DFT results

r2SCAN-D4//ωB97X-D3(BJ) run on gaseous n-C3F7OCH3, name: heptafluoropropyl methyl ether (remark: not checked against measurements) finished: adiabatic ionization energy (the cation is in loosely held pieces) = 10.68 eV, adiabatic electron affinity (the anion is in loosely held pieces) = 1.01 eV, anion vertical detachment energy (the anion is in loosely held pieces) = 4.71 eV
B2GP-PLYP-D3(BJ)//ωB97X-D3(BJ) run on gaseous CoCl2(NMe3), name: dichloro(trimethylamine)cobalt (remark: not checked against measurements; a ground state's spin is unsure) finished: adiabatic ionization energy (the cation is in loosely held pieces) = 8.87 eV
ωB97M-V//ωB97X-D3(BJ) run on gaseous Pt(CO)(NCMe), name: (acetonitrile)(carbonyl)platinum (remark: not checked against measurements) finished: adiabatic ionization energy = 7.50 eV
ωB97M-V//ωB97X-D3(BJ) run on gaseous C6H9 (SMILES [CH]1C=CCCC1) (remark: not checked against measurements) finished: adiabatic ionization energy = 6.89 eV
PBE0-D3(BJ)//ωB97X-D3(BJ) run on gaseous BBr2, name: boron dibromide finished: adiabatic ionization energy = 7.21 eV
ωB97M-V//ωB97X-D3(BJ) run on gaseous ZrCl3(py), name: trichloro(pyridine)zirconium (remark: not checked against measurements) finished: adiabatic ionization energy = 5.74 eV
ωB97M-V//ωB97X-D3(BJ) run on gaseous AlFI, name: fluoroiodoaluminium finished: adiabatic ionization energy = 7.70 eV
ωB97M-V//ωB97X-D3(BJ) run on gaseous CrOCl(NH2), name: amidochlorooxochromium (remark: not checked against measurements; spin-contaminated) finished: adiabatic ionization energy = 9.28 eV
B2GP-PLYP-D3(BJ)//ωB97X-D3(BJ) run on gaseous CoOCl2, name: dichlorooxocobalt (remark: not checked against measurements) finished: adiabatic ionization energy (the cation is rearranged) = 9.79 eV, vertical electron affinity = 4.52 eV, anion vertical detachment energy = 5.64 eV
ωB97M-V//ωB97X-D3(BJ) run on gaseous GaH2(SMe2), name: (dimethyl sulfide)dihydridogallium (remark: not checked against measurements) finished: adiabatic ionization energy = 5.51 eV
CCSD(T)//ωB97X-D3(BJ) run on gaseous IrMeCl, name: chloro(methyl)iridium (remark: not checked against measurements; a ground state's spin is unsure) finished: adiabatic ionization energy = 8.65 eV, vertical electron affinity = 1.86 eV, anion vertical detachment energy (the anion is rearranged) = 2.87 eV
ωB97M-V//ωB97X-D3(BJ) run on gaseous SiH(NCMe), name: (acetonitrile)hydridosilicon (remark: not checked against measurements) finished: adiabatic ionization energy = 6.03 eV
ωB97M-V//ωB97X-D3(BJ) run on gaseous NbCl4(NH3), name: amminetetrachloroniobium (remark: not checked against measurements) finished: adiabatic ionization energy = 7.51 eV
PBE0-D3(BJ)//ωB97X-D3(BJ) run on gaseous allyl, name: allyl radical finished: adiabatic ionization energy = 8.19 eV
B2GP-PLYP-D3(BJ)//ωB97X-D3(BJ) run on gaseous AsEt2, name: diethylarsenic finished: adiabatic ionization energy = 7.42 eV
B2GP-PLYP-D3(BJ)//ωB97X-D3(BJ) run on gaseous CF2CFCF2, name: pentafluoroallyl radical finished: adiabatic ionization energy = 7.73 eV, adiabatic electron affinity = 1.42 eV